Simulation summary

## K2PbCoO4 (potassium lead cobalt oxide) [I-4]
DFT-HSE06 results
theoretical minimum direct band gap: 1.33 eV
theoretical band-gap energy (incl. SOC): 1.12 eV

## KCuF6 (potassium copper fluoride) [R-3m]
DFT-r2SCAN results
average volume of potassium atoms by Bader partitioning: 20.5 Å3
average volume of copper atoms by Bader partitioning: 5.8 Å3
average volume of fluorine atoms by Bader partitioning: 14.4 Å3

## SbSe3Y4 [Cmmm]
r²SCAN+rVV10 results
DOS at the Fermi level: 0.42 per eV per atom

## EuVF6 [R-3]
r²SCAN+U results
plasma frequency: 0.49 eV
rms band velocity at the Fermi level: 0.50 ×10⁵ m/s
resistivity–mean free path product (ρλ): 113 ×10⁻¹⁶ Ω m²
minimum plasma frequency: 0.42 eV
ωp,max: 0.60 eV
resistivity–mean free path product along the best axis: 81.8 ×10⁻¹⁶ Ω m²

## ZnScInO4 (zinc scandium indium oxide) [Imma]
r²SCAN shifted to the HSE06 gap results
RI at 589 nm (along a): 2.00
refractive index nb at 589 nm: 2.00
RI at 589 nm (along c): 1.99

## K3AlO3 (potassium aluminum oxide) [C2/m]
r²SCAN with spin–orbit coupling results
valence-band spin-splitting energy: 0.00 meV
coefficient α of the SOC-induced valence-band spin splitting: 0.00 eV Å
conduction-band spin splitting Δc: 0.00 meV
CB spin-splitting coefficient α: 0.00 eV Å

## La2Rh4IrSb3 (lanthanum rhodium iridium antimonide) [P-4m2]
DFT-r2SCAN results
net magnetization: 0.07 μB per atom

## NiTiO3 (nickel titanium oxide) [P1]
r²SCAN+U results
heat of formation: -2.47 eV/atom
measured: NiTiO3 (R-3): formation enthalpy = -1201 kJ/mol (298 K)

## MgAgInGa intermetallic [R3m]
DFT-r2SCAN results
heat of formation: -0.09 eV/atom

## FrLaO6Se2 [C2/c]
DFT-r2SCAN results
average QTAIM charge of Fr: 0.90 e
average QTAIM charge of La: 2.29 e
average QTAIM charge of Se: 2.00 e
average QTAIM charge of O: -1.20 e

## Cs2CaCdI6 (cesium calcium cadmium iodide) [P-3m1]
r²SCAN+rVV10 results
density of states effective mass for electrons: 0.90 m_e
effective density of states in the conduction band at 300 K: 2.1e+19 cm⁻³
energy difference between the first and second conduction bands: 1.48 eV
mh*: 1.4 m_e
effective hole mass for density of states calculations: 1.6 m_e
valence band effective density of states Nv at 300 K: 5.1e+19 cm⁻³

## Li4Pr3Ge4 (lithium praseodymium germanide) [Immm]
DFT-r2SCAN results
remark: metallic, and in good metals electrons carry most of the heat
electron thermal conductivity ke at 300 K (WF law): 17 W m-1 K-1
Pugh's ductility index (B/G): 1.29
longitudinal sound velocity: 4.75 km s⁻¹
transverse sound velocity: 2.94 km s⁻¹
average sound velocity: 3.24 km s⁻¹
Debye temperature: 351 K
minimum lattice thermal conductivity κ_min: 0.78 W m-1 K-1

## BaCu2Zn intermetallic [R-3m]
DFT-r2SCAN results
real dielectric function ε1(633 nm): -8.9
Im(ε) at 633 nm: 11

## Cu6MoO8 [Pm-3]
r²SCAN+U results
CBM effective mass: 1.60 m_e

## HO6OsSr2 [P1]
DFT-r2SCAN results
CBM effective mass: 3.20 m_e

## BaMgAgAs2 (barium magnesium silver arsenide) [I-4m2]
DFT-r2SCAN results
Vzz(Ba): 3.14 ×10²¹ V/m²
asymmetry parameter of the electric field gradient at Ba: 0.00
absolute value of the nuclear quadrupole coupling constant of barium: 17.9 MHz
frequency of the uppermost Ba NQR line: 8.95 MHz
Vzz(Mg): 0.30 ×10²¹ V/m²
asymmetry parameter of the electric field gradient at Mg: 0.00

## TlBi2NpO8 (thallium bismuth neptunium oxide) [C2/m]
r²SCAN shifted to the HSE06 gap results
principal refractive index at 589 nm (22° from a): 2.68
n at 589 nm along the indicatrix axis 24° from the crystallographic c axis: 3.06
refractive index nb at 589 nm: 3.81

## PdSnSe (palladium tin selenide) [Pca2_1]
DFT-r2SCAN results
ratio of absorption cross-section to particle volume for a small sphere suspended in water at wavelengths of 400 to 700 nm: 11 μm²/μm³
ratio of absorption cross-section to particle volume for a small sphere suspended in water at wavelengths of 700 to 1350 nm: 2.6 μm²/μm³

## RbLiHfF6 (rubidium lithium hafnium fluoride) [P-31c]
DFT-HSE06 results
theoretical minimum direct band gap: 9.51 eV
theoretical band-gap energy (incl. SOC): 9.49 eV
theoretical Eg^dir (with SOC): 9.49 eV

## RbPb intermetallic [I4_1/acd]
DFT-r2SCAN results
me* in the ab plane: 0.37 m_e
electron m* (∥ c): 0.42 m_e

## HoTiSi (holmium titanium silicide) [P4/nmm]
DFT-r2SCAN results
reflectance (λ = 450 nm): 53 %
reflectance (λ = 550 nm): 47 %
reflectance (λ = 633 nm): 48 %
reflectance (λ = 650 nm): 47 %

## CsCuPaSe3 (cesium copper protactinium selenide) [Cmcm]
DFT-HSE06 results
theoretical minimum direct band gap: 2.15 eV

## RhPd3Pt2 intermetallic [P4/mmm]
DFT-r2SCAN results
reflectance (λ = 450 nm): 70 %
reflectance (λ = 550 nm): 74 %
reflectance (λ = 633 nm): 77 %
reflectance (λ = 650 nm): 77 %

## Fe2Co7Ni intermetallic [C2/m]
DFT-r2SCAN results
average QTAIM charge of Fe: 0.21 e
average QTAIM charge of Co: -0.03 e
average QTAIM charge of Ni: -0.18 e